Simulation summary

## Nb-Mo compound Nb3Mo in No. 123, neutral Mo vacancy, in the molybdenum-rich limit, using a cell of 32 atoms
DFT-r2SCAN results
formation energy: 3.15 eV